Q: What does DFT-r2SCAN give for SrMg3Au2 (P6/mmm)?
A: The ⟨q_Bader⟩(Sr) is 1.38 e, the ⟨q_Bader⟩(Mg) is 1.30 e and the ⟨q_Bader⟩(Au) is -2.64 e.

Task: estimate the DFT-r2SCAN result for monoclinic Sr3Zn2Ge4 (No. 12).
Answer: ⟨q_Bader⟩(Sr) 1.38 e, ⟨q_Bader⟩(Zn) -0.15 e and ⟨q_Bader⟩(Ge) -0.96 e

Q: What does DFT-r2SCAN give for orthorhombic Zr2As2TeS (No. 44)?
A: The ⟨q_Bader⟩(Zr) is 1.77 e, the ⟨q_Bader⟩(As) is -0.84 e, the ⟨q_Bader⟩(Te) is -0.74 e and the ⟨q_Bader⟩(S) is -1.12 e.

Q: What does DFT-r2SCAN give for Sc3Mg2In (P-3m1)?
A: The ⟨q_Bader⟩(Sc) is 1.11 e and the ⟨q_Bader⟩(In) is -2.81 e.

Task: estimate the DFT-r2SCAN result for tetragonal MgIn5Sn4 (No. 123).
Answer: ⟨q_Bader⟩(Mg) 1.40 e, ⟨q_Bader⟩(In) -0.10 e and ⟨q_Bader⟩(Sn) -0.23 e

Q: What does DFT-r2SCAN give for tetragonal Zr3Ag4 (No. 139)?
A: The ⟨q_Bader⟩(Zr) is 1.09 e and the ⟨q_Bader⟩(Ag) is -0.76 e.

Q: What does DFT-r2SCAN give for tetragonal Pd12Cu3Al (No. 123)?
A: The ⟨q_Bader⟩(Pd) is -0.23 e, the ⟨q_Bader⟩(Cu) is 0.31 e and the ⟨q_Bader⟩(Al) is 1.84 e.

Q: What does r²SCAN+U+rVV10 give for monoclinic CsNiVBr6 (No. 5)?
A: The ⟨q_Bader⟩(Cs) is 0.88 e, the ⟨q_Bader⟩(Ni) is 1.03 e, the ⟨q_Bader⟩(V) is 1.64 e and the ⟨q_Bader⟩(Br) is -0.59 e.

Task: estimate the DFT-r2SCAN result for cubic BaPt3Ge3 (No. 223).
Answer: ⟨q_Bader⟩(Ba) 1.44 e, ⟨q_Bader⟩(Pt) -1.00 e and ⟨q_Bader⟩(Ge) 0.52 e

Task: estimate the DFT-r2SCAN result for rhombohedral Mo3Cr3Si2 (No. 155).
Answer: ⟨q_Bader⟩(Mo) 0.03 e, ⟨q_Bader⟩(Cr) 0.45 e and ⟨q_Bader⟩(Si) -0.73 e

Q: What does r²SCAN+rVV10 give for Cs3TlNp2Se6 (C2/m)?
A: The ⟨q_Bader⟩(Cs) is 0.78 e, the ⟨q_Bader⟩(Tl) is 0.51 e, the ⟨q_Bader⟩(Np) is 1.90 e and the ⟨q_Bader⟩(Se) is -1.11 e.

Q: What does DFT-r2SCAN give for trigonal Cs3Pb2MgF9 (No. 164)?
A: The ⟨q_Bader⟩(Cs) is 0.91 e, the ⟨q_Bader⟩(Pb) is 1.57 e, the ⟨q_Bader⟩(Mg) is 1.79 e and the ⟨q_Bader⟩(F) is -0.85 e.

Q: What does DFT-r2SCAN give for hexagonal Ca2Mg6Sn3 (No. 189)?
A: The ⟨q_Bader⟩(Ca) is 1.41 e, the ⟨q_Bader⟩(Mg) is 1.23 e and the ⟨q_Bader⟩(Sn) is -2.98 e.

Q: What does r²SCAN+U give for monoclinic NbVO4 (No. 14)?
A: The ⟨q_Bader⟩(Nb) is 2.91 e, the ⟨q_Bader⟩(V) is 2.00 e and the ⟨q_Bader⟩(O) is -1.23 e.

Task: estimate the DFT-r2SCAN result for rhombohedral Rb2Sc(IO3)6 (No. 148).
Answer: ⟨q_Bader⟩(Rb) 0.90 e, ⟨q_Bader⟩(Sc) 2.18 e, ⟨q_Bader⟩(I) 2.73 e and ⟨q_Bader⟩(O) -1.13 e

Q: What does DFT-r2SCAN give for tetragonal VNi4Al5 (No. 123)?
A: The ⟨q_Bader⟩(V) is 0.22 e, the ⟨q_Bader⟩(Ni) is -1.96 e and the ⟨q_Bader⟩(Al) is 1.52 e.